When a surface Hf atom (bonded to 6 O, and to N of the adsorbate; 3.0 Å below the adsorbate-free surface's top heavy atom) beside reacted Hf(NMe2)4 (turned into C8H25HfN4 (with H from the slab, on Hf and O)) on amorphous HfO2 with 6.7 OH per nm² (coverage 0.84 per nm²) is calculated with r²SCAN ΔSCF on r²SCAN+rVV10 geometries (remark: its lab check passed, but had no case like this; one small patch, and a learned potential made the glass; its calibration, in a metal, may not carry over; other products may be lower; less sure for a transition metal in a compound), the core-level Hf 4f7/2 binding energy (from the vacuum level of the adsorbate-free surface, calibrated to one measured line) is 21.00 eV.